elementary step CHNH₂* → CHNH* + H* on the N-terminated (101̄1) surface of ε-phase TaN | rev-vdW-DF2 | N–H distance in the transition state, breaking bond: 1.31 Å | magnitude of the TS imaginary frequency with the slab atoms held fixed: 1360 cm⁻¹ | net Bader charge on the adsorbate in the activated complex: -0.80 e | zero-point energy contribution to the forward activation barrier: -0.15 eV
N₂H₄* + Cl* → NH₂NH* + HCl* on Mo(110) (5.3 Cl/nm² precoverage), 1.12 nm² cell | rev-vdW-DF2 (remark: the layer rearranges into a higher form than its reference, and a lower one may exist) | N–H distance in the transition state, breaking bond: 1.43 Å | H-Cl bond length in the transition state (forming bond): 1.46 Å | magnitude of the TS imaginary frequency with the slab atoms held fixed: 313 cm⁻¹ | net Bader charge on the adsorbate in the activated complex: -0.55 e | zero-point energy contribution to the forward activation barrier: -0.19 eV
the reaction Ti(NH2)Cl3* → Ti(NH)Cl3* + H* on N/Ti-terminated TiN(100) | rev-vdW-DF2 | N–H distance in the transition state, breaking bond: 1.41 Å | magnitude of the TS imaginary frequency with the slab atoms held fixed: 1456 cm⁻¹ | net Bader charge on the adsorbate in the activated complex: -0.75 e | zero-point energy contribution to the forward activation barrier: -0.17 eV
the reaction MoO2(NH2)Cl2* → MoO2(NH)Cl2* + H* on Mo/N-terminated β-Mo2N(001) | rev-vdW-DF2 | N–H distance in the transition state, breaking bond: 1.40 Å | magnitude of the TS imaginary frequency with the slab atoms held fixed: 1313 cm⁻¹ | net Bader charge on the adsorbate in the activated complex: -1.79 e | zero-point energy contribution to the forward activation barrier: -0.21 eV
the reaction NH2* → NH* + H* on Ru(0001) | rev-vdW-DF2 | N–H distance in the transition state, breaking bond: 1.36 Å | magnitude of the TS imaginary frequency with the slab atoms held fixed: 1098 cm⁻¹ | net Bader charge on the adsorbate in the activated complex: -0.49 e | zero-point energy contribution to the forward activation barrier: -0.17 eV